DFT results

Task: estimate the PBE+D3(BJ) result for BiSbS3 (space group R3m, rhombohedral).
Answer: c33 40.62 GPa and c44 24.16 GPa

Task: estimate the DFT (PBEsol) result for InH2F (space group P4/mmm, tetragonal) (+1.5% [001] uniaxial strain).
Answer: V/N 15.3 Å3/atom

Task: estimate the r2SCAN meta-GGA result for ordered Ge0.5Sn2.5N4 (space group Pm, monoclinic).
Answer: computed band gap 0.69 eV

Q: What does DFT (PBE) give for Hf3Zr2C4N (space group Cm)?
A: The DOS near E_F (about ±0.2 eV) is 0.157 states/eV per atom.

Task: estimate the DFT (PBE) result for perovskite TiFeO3 (remark: doubtful: it includes the strain energy of another functional's geometry).
Answer: energy relative to the R-3 phase 100.3 meV per atom

Task: estimate the PET-OMat-S (machine-learned potential) result for Ga2NP (space group P3m1, trigonal) (biaxially strained by -3% in the (0001) plane, cell otherwise fixed).
Answer: strain energy 22.18 meV per atom and mean in-plane normal stress in the tension-positive convention -7.656 GPa

Task: estimate the r2SCAN meta-GGA result for ordered NaAuTe0.5Se0.5 (space group P4mm, tetragonal).
Answer: V/N 23.3 Å3/atom

Task: estimate the r2SCAN+D3(BJ) result for Hg3S2Se (space group Imm2, orthorhombic) (remark: without LO-TO splitting).
Answer: highest optical phonon frequency at Γ 276 1/cm

Task: estimate the SevenNet-l3i5 (machine-learned potential) result for CrTiCN (space group R3m, rhombohedral) (biaxial ε_∥ = -2%, (0001) plane).
Answer: strain energy 12.06 meV per atom and mean in-plane normal stress in the tension-positive convention -10.47 GPa

Q: What does DFT (PBE) give for a two-dimensional (2D) nanosheet of BiSbSe3 (ε_biax = +2.4% in plane) (remark: doubtful)?
A: The directionally averaged hole effective mass (harmonic mean) is 0.969 m_0.

Task: estimate the DFT (PBEsol) result for Sc2Ni2SnS (space group R3m).
Answer: formation enthalpy -0.82 eV atom⁻¹

Q: What does DFT (PBEsol) give for Ga2NSb (space group P3m1, trigonal)?
A: The density is 6.380 g/cm^3, the average nearest-neighbor distance is 2.243 Å, the lattice constant a is 3.158 Å, the lattice parameter c is 24.88 Å and the avg. NN distance at the Sb site (4 neighbors) is 3.066 Å.

Task: estimate the DFT (PBEsol) result for α-quartz germania (biaxial ε_∥ = +3%, (0001) plane).
Answer: electron effective mass m* 0.42 m_0

Q: What does DFT (PBEsol) give for CsBSe3 (space group P21/c) (-3% uniaxial strain along [010]) (remark: doubtful: the differences between the cells may be largely numerical noise or rounding)?
A: The electron effective mass m* is 1.12 m_0.

Q: What does PET-MAD-S 1.6 (machine-learned potential) give for TaTi3Si4 (space group Pmmm) (-1% uniaxial strain along [001])?
A: The V/N is 14.7 Å3/atom.

Task: estimate the DFT (PBEsol) result for wurtzite cadmium oxide (biaxial ε_∥ = +2%, (0001) plane).
Answer: lowest optical-branch frequency at the BZ center (negative for an imaginary mode) 62.04 1/cm